First-principles data

With r2SCAN+rVV10, we obtain for a (111)-oriented Cs$_{2}$TeO$_{4}$ surface in Pnma a surface energy of 0.3 J/m2.
Calculations on a (110)-oriented In$_{3}$BiTe$_{2}$ surface in I4/mmm with r2SCAN+rVV10 yield a surface energy of 0.4 J/m2.
Calculations on the (20-1) surface of Sr3Zr4Sn(AsO4)8 in Cm with r²SCAN yield a surface energy of 0.4 J/m2.
Calculations on a (210)-oriented C15 Laves phase Ir$_{2}$Ce surface with r²SCAN yield a surface energy of 1.9 J/m2.
Calculations on the (10-2) surface of CaBiO3 in P21/c with r2SCAN+rVV10 yield a surface energy of 1.0 J/m2.
Calculations on a (121)-oriented FeScB$_{4}$ surface in Pbam (non-spin-polarized) with r²SCAN yield a surface energy of 2.9 J/m2.
Calculations on a (001)-oriented GeAsSe surface in Pnna with r2SCAN+rVV10 yield a surface energy of 0.1 J/m2.
With r²SCAN, we obtain for a (0001)-oriented Sn$_{2}$InPt$_{2}$ surface in P6$_{3}$/mmc a surface energy of 0.7 J/m2.
With r²SCAN, we obtain for a (111)-oriented MoNb$_{5}$ surface in C2/m a surface energy of 2.6 J/m2.
Calculations on a (001)-oriented SnPb$_{3}$O$_{5}$ surface in P2$_{1}$ with r2SCAN+rVV10 yield a surface energy of 0.5 J/m2.
Calculations on a (10$\bar{1}$0)-oriented Eu$_{3}$H surface in P6$_{3}$/mcm with r²SCAN yield a surface energy of 0.6 J/m2.
Calculations on a (11$\bar{2}$1)-oriented FeBi$_{2}$O$_{6}$ surface in P321 with r2SCAN+U+rVV10 yield a surface energy of 0.9 J/m2.
Calculations on a (411)-oriented Al$_{15}$Ni$_{3}$Ge$_{4}$ surface in Im$\bar{3}$m (non-spin-polarized) with r²SCAN yield a surface energy of 1.3 J/m2.
With r²SCAN, we obtain for a (20$\bar{1}$)-oriented ZrHf$_{5}$N$_{5}$ surface in C2/m a surface energy of 1.7 J/m2.
Calculations on a (102)-oriented Zn$_{2}$CdMgO$_{4}$ surface in I$\bar{4}$2m with r²SCAN yield a surface energy of 1.1 J/m2.
With r²SCAN, we obtain for a (11$\bar{2}$0)-oriented C14 Laves phase Ru$_{2}$Zr surface a surface energy of 2.4 J/m2.
With r2SCAN+rVV10, we obtain for a (001)-oriented La$_{2}$O$_{4}$ surface in C2/m a surface energy of 1.0 J/m2.
With r²SCAN, we obtain for a (110)-oriented Sr$_{3}$Zr$_{4}$VAs$_{8}$O$_{32}$ surface in C2 (remark: may be polar) a surface energy of 0.6 J/m2.
With r²SCAN, we obtain for a (041)-oriented Ga$_{3}$Fe$_{5}$Ge$_{2}$ surface in Cmcm a surface energy of 1.5 J/m2.
Calculations on the (11-1) surface of Ni3Sn4 in C2/m (no spin) with r²SCAN yield a surface energy of 1.1 J/m2.
Calculations on a (001)-oriented In$_{2}$Cu$_{2}$TeS$_{3}$ surface in C2 with r2SCAN+rVV10 yield a surface energy of 0.6 J/m2.
Calculations on a (110)-oriented CuAgSe$_{2}$ surface in P2$_{1}$/c with r²SCAN (remark: perhaps lowered by a distortion) yield a surface energy of 0.3 J/m2.
Calculations on a (001)-oriented Al$_{7}$Zn$_{5}$ surface in Pmm2 with r²SCAN yield a surface energy of 0.9 J/m2.
Calculations on a (110)-oriented Ga$_{3}$IrCa surface in Pm$\bar{3}$m with r²SCAN yield a surface energy of 1.1 J/m2.